Q: What does r²SCAN+rVV10 shifted to the HSE06 gap give for C₂₅H₂₈O₄ in No. 1?
A: The optical absorption edge at 1 μm⁻¹ (direct transitions only) is 4.49 eV, the computed excess of the optical onset over the energy gap is 0.16 eV, the optical absorption edge at 10 μm⁻¹ (direct transitions only) is 4.67 eV, the direct absorption coefficient at 589 nm is 0.00 per μm and the theoretical maximum power conversion efficiency of a 0.5 μm thick solar cell from direct absorption is 0.0 %.

Task: estimate the r²SCAN+rVV10 shifted to the HSE06 gap result for C₂H₆N₂O₂ in No. 14.
Answer: optical absorption edge at 1 μm⁻¹ (direct transitions only) 6.71 eV, computed excess of the optical onset over the energy gap 0.23 eV, optical absorption edge at 10 μm⁻¹ (direct transitions only) 6.94 eV, direct absorption coefficient at 589 nm 0.00 per μm and theoretical maximum power conversion efficiency of a 0.5 μm thick solar cell from direct absorption 0.0 %

Q: What does r²SCAN+rVV10 shifted to the HSE06 gap give for C₆H₈Cl₂O₄Pb₂ in No. 14?
A: The optical absorption edge at 1 μm⁻¹ (direct transitions only) is 5.10 eV, the computed excess of the optical onset over the energy gap is 0.15 eV, the optical absorption edge at 10 μm⁻¹ (direct transitions only) is 5.19 eV, the direct absorption coefficient at 589 nm is 0.00 per μm and the theoretical maximum power conversion efficiency of a 0.5 μm thick solar cell from direct absorption is 0.0 %.

Task: estimate the r²SCAN shifted to the HSE06 gap result for TlPO₄·H₂O in No. 2.
Answer: optical absorption edge at 1 μm⁻¹ (direct transitions only) 4.24 eV, computed excess of the optical onset over the energy gap 0.68 eV, optical absorption edge at 10 μm⁻¹ (direct transitions only) 4.80 eV, direct absorption coefficient at 589 nm 0.00 per μm and theoretical maximum power conversion efficiency of a 0.5 μm thick solar cell from direct absorption 0.1 %

Q: What does r²SCAN+rVV10 shifted to the HSE06 gap give for C13H22N2O in P-1?
A: The optical absorption edge at 1 μm⁻¹ (direct transitions only) is 6.10 eV, the computed excess of the optical onset over the energy gap is 0.04 eV, the optical absorption edge at 10 μm⁻¹ (direct transitions only) is 6.90 eV, the direct absorption coefficient at 589 nm is 0.00 per μm and the theoretical maximum power conversion efficiency of a 0.5 μm thick solar cell from direct absorption is 0.0 %.

Task: estimate the r²SCAN shifted to the HSE06 gap result for Y₂ErNa₃S₆ in No. 12 (remark: 4f levels left out).
Answer: optical absorption edge at 1 μm⁻¹ (direct transitions only) 4.11 eV, computed excess of the optical onset over the energy gap 0.85 eV, optical absorption edge at 10 μm⁻¹ (direct transitions only) 4.16 eV, direct absorption coefficient at 589 nm 0.00 per μm and theoretical maximum power conversion efficiency of a 0.5 μm thick solar cell from direct absorption 0.0 %

Task: estimate the r²SCAN+rVV10 shifted to the HSE06 gap result for ScOF (scandium oxyfluoride) in No. 59.
Answer: optical absorption edge at 1 μm⁻¹ (direct transitions only) 6.55 eV, computed excess of the optical onset over the energy gap 0.05 eV, optical absorption edge at 10 μm⁻¹ (direct transitions only) 6.84 eV, direct absorption coefficient at 589 nm 0.00 per μm and theoretical maximum power conversion efficiency of a 0.5 μm thick solar cell from direct absorption 0.0 %

Q: What does r²SCAN shifted to the HSE06 gap give for Al₂CdSe₂S₂ in No. 5?
A: The optical absorption edge at 1 μm⁻¹ (direct transitions only) is 3.52 eV, the computed excess of the optical onset over the energy gap is 0.18 eV, the optical absorption edge at 10 μm⁻¹ (direct transitions only) is 4.37 eV, the direct absorption coefficient at 589 nm is 0.00 per μm and the theoretical maximum power conversion efficiency of a 0.5 μm thick solar cell from direct absorption is 1.2 %.

Q: What does r²SCAN+rVV10 shifted to the HSE06 gap give for C₆H₁₀Br₂HgN₂S₄ in No. 2?
A: The optical absorption edge at 1 μm⁻¹ (direct transitions only) is 3.99 eV, the computed excess of the optical onset over the energy gap is 0.02 eV, the optical absorption edge at 10 μm⁻¹ (direct transitions only) is 4.10 eV, the direct absorption coefficient at 589 nm is 0.00 per μm and the theoretical maximum power conversion efficiency of a 0.5 μm thick solar cell from direct absorption is 0.0 %.

Q: What does r²SCAN+rVV10 shifted to the HSE06 gap give for C₅H₁₈B₉N in No. 2?
A: The optical absorption edge at 1 μm⁻¹ (direct transitions only) is 3.71 eV, the computed excess of the optical onset over the energy gap is 0.02 eV, the optical absorption edge at 10 μm⁻¹ (direct transitions only) is 3.78 eV, the direct absorption coefficient at 589 nm is 0.00 per μm and the theoretical maximum power conversion efficiency of a 0.5 μm thick solar cell from direct absorption is 0.5 %.

Q: What does r²SCAN shifted to the HSE06 gap give for Ta₂CaLi₂O₇ in No. 62?
A: The optical absorption edge at 1 μm⁻¹ (direct transitions only) is 4.89 eV, the computed excess of the optical onset over the energy gap is 0.33 eV, the optical absorption edge at 10 μm⁻¹ (direct transitions only) is 5.50 eV, the direct absorption coefficient at 589 nm is 0.00 per μm and the theoretical maximum power conversion efficiency of a 0.5 μm thick solar cell from direct absorption is 0.0 %.

Task: estimate the r²SCAN shifted to the HSE06 gap result for Pb5TeO8 in P21/c.
Answer: optical absorption edge at 1 μm⁻¹ (direct transitions only) 3.53 eV, computed excess of the optical onset over the energy gap 0.35 eV, optical absorption edge at 10 μm⁻¹ (direct transitions only) 3.85 eV, direct absorption coefficient at 589 nm 0.00 per μm and theoretical maximum power conversion efficiency of a 0.5 μm thick solar cell from direct absorption 1.2 %